Calculated properties

With r2SCAN+rVV10 shifted to the HSE06 gap, we obtain for C5H9N2O8Sm (C2221) a static refractive index n(0) of 1.58, a clamped-ion dielectric permittivity ε(∞) of 2.49, an index of refraction n for 589 nm light of 1.59, a birefringence Δn at long wavelengths of 0.064, a birefringence at a wavelength of 589 nm of 0.066 and an Abbe coefficient of 50.
Calculations on ZnSr2AsP (P21/m) with r2SCAN+rVV10 shifted to the HSE06 gap yield a static refractive index n(0) of 2.94, a clamped-ion dielectric permittivity ε(∞) of 8.62, an index of refraction n for 589 nm light of 3.93, a birefringence Δn at long wavelengths of 0.435, a birefringence at a wavelength of 589 nm of 1.075 and a direct optical absorption onset E_onset at 1 μm⁻¹ of 1.40 eV.
With r2SCAN+U shifted to the HSE06 gap, we obtain for BaV2MoO8 (C2/m) a static refractive index n(0) of 2.20, a clamped-ion dielectric permittivity ε(∞) of 4.84, an index of refraction n for 589 nm light of 2.46, a birefringence Δn at long wavelengths of 0.034, a birefringence at a wavelength of 589 nm of 0.196 and a direct optical absorption onset E_onset at 1 μm⁻¹ of 1.62 eV.
With r2SCAN shifted to the HSE06 gap, we obtain for NpScYO6 (P-31c) a static refractive index n(0) of 2.06, a clamped-ion dielectric permittivity ε(∞) of 4.22, an index of refraction n for 589 nm light of 2.11, a birefringence Δn at long wavelengths of 0.157, a birefringence at a wavelength of 589 nm of 0.172 and an Abbe coefficient of 29.
Calculations on PuLuRa2O6 (Fm-3m) with r2SCAN shifted to the HSE06 gap yield a static refractive index n(0) of 2.04, a clamped-ion dielectric permittivity ε(∞) of 4.17, an index of refraction n for 589 nm light of 2.09, an Abbe coefficient of 29, a direct optical absorption onset E_onset at 1 μm⁻¹ of 3.04 eV and a theoretical absorption edge offset above E_g of 0.02 eV.
With r2SCAN+rVV10 shifted to the HSE06 gap, we obtain for TaCuBaSe4 (P21/m) a static refractive index n(0) of 2.63, a clamped-ion dielectric permittivity ε(∞) of 6.90, an index of refraction n for 589 nm light of 2.99, a birefringence Δn at long wavelengths of 0.181, a birefringence at a wavelength of 589 nm of 0.252 and a direct optical absorption onset E_onset at 1 μm⁻¹ of 2.26 eV.
With r2SCAN+U shifted to the HSE06 gap, we obtain for PaCo2Rb2O6 (Cm) a static refractive index n(0) of 1.95, a clamped-ion dielectric permittivity ε(∞) of 3.81, an index of refraction n for 589 nm light of 2.04, a birefringence Δn at long wavelengths of 0.162, a birefringence at a wavelength of 589 nm of 0.206 and a direct optical absorption onset E_onset at 1 μm⁻¹ of 2.86 eV.
With r2SCAN shifted to the HSE06 gap, we obtain for Cu2KRbF8 (I-4) a static refractive index n(0) of 1.60, a clamped-ion dielectric permittivity ε(∞) of 2.56, an index of refraction n for 589 nm light of 1.63, a birefringence Δn at long wavelengths of 0.295, a birefringence at a wavelength of 589 nm of 0.335 and an Abbe coefficient of 23.